Compound & Space group & System & Method & Remark & Result \\
\hline
hawleyite (CdS) & - & platinum-for-cadmium substitution & DD-RSH-CAM & - & shortest Pt–S bond length, q = +1 2.39 Å; off-center displacement of Pt (charge state +1) 0.03 Å; shortest Pt–S bond length, q = 0 2.40 Å; off-center displacement of Pt (charge state 0) 0.26 Å; shortest Pt–S bond length, q = -1 2.33 Å; off-center displacement of Pt (charge state -1) 0.84 Å \\
clean InAs(110) surface & - & reaction As(CH3)3(g) → As(CH3)2* + CH3* (dissociative adsorption; As(CH3)2 goes to the As atom and CH3 to the In atom) at two bonded surface atoms (bare In and bare As), A = 1.57 nm² per surface cell & HSE06-D3(BJ)//r²SCAN+rVV10 & r2SCAN+rVV10 missed its lab check on barriers; a lower path may exist & activation energy with respect to the adsorbed reactant 2.71 eV; E$_{TS}$ − E(separated reactants) 1.40 eV; energy barrier of the reverse step 2.49 eV \\
RuAl & Pm-3m & Cd on Ru's site, rich limits set by the pure elements or spontaneous vacancies, ignoring other compounds & optB86b-vdW on r²SCAN geometries & not checked against measurements & defect formation energy of dissolved Cd, Ru-rich chemical potentials, bulk Cd reference 1.01 eV; defect formation energy of dissolved Cd, Al-rich chemical potentials, bulk Cd reference -0.25 eV \\
the reaction Co(tmeda)Cl2(g) + 3 Al(CH3)3(g) → CoAl(s) + 2 AlCl(g) + 13/2 C2H4(g) + 2 HCN(g) + 15/2 H2(g) & - & tmeda: tetramethylethylenediamine & RPBE//rev-vdW-DF2 & this method missed its lab check, putting depositions too far uphill & reaction energy from total electronic energies 8.75 eV; reaction free energy at 200 °C with each gas at 1 bar -1.58 eV; reaction free energy at 300 °C with each gas at 1 bar -3.35 eV; reaction free energy at 400 °C with each gas at 1 bar -5.13 eV \\
α-cristobalite SiO$_{2}$(101) surface with 4.9 single silanol groups/nm² & - & reaction O-H* + SiH2Me2 → O-SiHMe2* + H2 (first ligand exchange), in-plane supercell area of 1.63 nm² & HSE06-D3(BJ)//r²SCAN+rVV10 with a CCSD(T) cluster correction & r2SCAN+rVV10 missed its lab check on barriers & ΔE‡ relative to the adsorbed reactants 1.79 eV; barrier height measured from the separated reactants 1.39 eV; reverse barrier from the adsorbed products 2.75 eV; effective barrier with desorption included (largest climb from any state to a later one along the reaction path) 1.79 eV \\
an O vacancy near the interface of amorphous La2O3 on amorphous HfO2 & - & 5.8 Å into the amorphous La2O3 from interface 2, at a site bonded to 4 La, Fermi level at the VBM of amorphous La2O3, against O2 molecules & DFT-HSE06 & one site in one model; includes a wider rearrangement of the stack; not converged with the cell's size; a lower structure may be missing; not checked against measurements & defect formation energy in charge state +2 -0.92 eV \\
V_O defect in amorphous In-Ga-Mg oxide, In/Ga/Mg = 1/1/1 & - & site-averaged, Fermi level at the conduction band minimum (n-type limit), ½O$_{2}$ reference & HSE06 (relaxed in HSE06) & a learned potential made the glass; not checked against measurements & formation energy in charge state +2 4.41 eV \\
am-In$_{2}$O$_{3}$ & - & O atom (bonded to 3 In; 2.72 Å from the defect) at interstitial H (charge -1; as H on metal; nearest metals In at 1.9 Å, In at 2.0 Å, In at 2.8 Å, In at 3.3 Å and In at 3.6 Å) & DFT-r2SCAN & not checked against measurements; a learned potential made the glass; usually not the lowest form at this charge; without the cell's charged background, about 0.2 eV higher per unit of positive charge; with the core hole its sign may differ & O 1s XPS binding energy shift (initial-state approximation) referenced to the mean of all O sites in the defect-free film -0.41 eV; O 1s binding energy shift without final-state effects, relative to the same atom in the absence of the defect -0.19 eV \\
ZrHfO$_{4}$ & Pc, #7 & aluminum-for-zirconium substitution complexed with a tungsten-for-hafnium substitution, polar orthorhombic phase, Hf and Zr in alternate (001) planes, charge -2, spin 3/2, about C1 symmetry, nucleus: Zr with 7 O at 2.02 to 2.41 Å, 3.06 Å from the atom with the most spin & r²SCAN on HSE06 geometries & not checked against measurements & quadrupole interaction constant eQV_zz/h for zirconium-91 28.4 MHz \\
ZB GaN containing 4.17% strontium and 4.17% zirconium (cation basis) & - & fully relaxed, single Ga$_{44}$Sr$_{2}$Zr$_{2}$N$_{48}$ SQS & r²SCAN+rVV10 & - & average AIM (Bader) charge of Ga 1.64 e; average AIM (Bader) charge of Zr 2.29 e; average AIM (Bader) charge of Sr 1.41 e; average AIM (Bader) charge of N -1.66 e \\
adsorbed MoBr on the Si-terminated (110) surface of Mo$_{3}$Si at a preadsorbed Si coverage of 17.7 atoms nm⁻² & - & in-plane cell area 1.35 nm² & rev-vdW-DF2 & this method missed its lab check on clean surfaces; the surface itself rearranges; an adsorbed state may be short-lived; the search may have missed a lower arrangement of the layer & formation energy with Mo(s), HBr(g) and H$_{2}$(g) as reference states -1.31 eV; ΔE$_{ads}$ relative to the clean surface (positive = weaker adsorption) -0.39 eV \\
the reaction HCHO* → HCO* + H* on Ir(111) precovered with 3.1 acac per nm² & - & 1.61 nm² cell, acac: acetylacetonate & rev-vdW-DF2 & this method missed its lab check on clean surfaces' barriers; the layer rearranges into a lower form than its reference; the layer has a lower arrangement that the search missed; the layer rearranges into a higher form than its reference, and a lower one may exist; the search may have missed a lower arrangement of the layer; the saddle is mainly another motion than the bond's breaking & E$_{TS}$ − E(separately adsorbed products) 0.47 eV \\
clean mixed-dimer 2×4 reconstruction of GaP(001) & - & reaction Sb(CH3)3(g) → Sb(CH3)2* + CH3* (dissociative adsorption; Sb(CH3)2 goes to the P atom and CH3 to the Ga atom) at the two atoms of one dimer (bare Ga and bare P), in-plane supercell area of 2.36 nm² & rev-vdW-DF2//r²SCAN+rVV10 & r2SCAN+rVV10 missed its lab check on barriers & ΔE‡ relative to the adsorbed reactants 1.54 eV; barrier height measured from the separated reactants 0.71 eV; E$_{a}$ (reverse) 1.76 eV \\
Cl diffusion along the coincidence interface of Cu(111) with bcc Ta(110) & - & 14:10 surface unit cells, twist angle 10.2°, in-plane strain in Ta of 3.1% and -2.7% & DFT-r2SCAN & this method missed its lab check; an idealized interface & ΔE for moving the solute from its most stable bulk Cu site to the segregation site (negative = downhill) -1.43 eV \\
hydroxylated wurtzite ZnO(0001) surface with 5.6 OH per nm² in bridge sites & - & surface O atom (bonded to H and 2 Zn; accepting an H bond from O; 0.1 Å above the adsorbate-free surface's top heavy atom) beside reacted iPrOH (split into C3H7O (on Zn) and H (on O)), adsorbate coverage of 0.92 per nm² & r²SCAN ΔSCF on r²SCAN+rVV10 geometries & the slab has an unscreened polarization field; the slab's own field lowers the top's lines by roughly 0.2 eV against the substrate's; other products may be lower & O 1s BE (vs. E$_{vac}$ of the adsorbate-free surface, one-point calibration to experiment) 534.68 eV; O 1s chemical shift referenced to the substrate's own O 1s line 1.41 eV; O 1s core-level shift excluding final-state screening, relative to the same line of the substrate 0.37 eV \\
Al$_{3}$Nb & I4/mmm, #139 & $\mathrm{He_{i}}$ diffusion & r²SCAN+rVV10 on rescaled r²SCAN geometries & not checked against measurements; one hop wasn't confirmed by a DFT saddle, so a barrier may be higher & diffusion barrier in the (001) plane without zero-point correction 0.89 eV; ZPE-corrected (001) in-plane migration barrier (ZPE from r2SCAN) 0.84 eV \\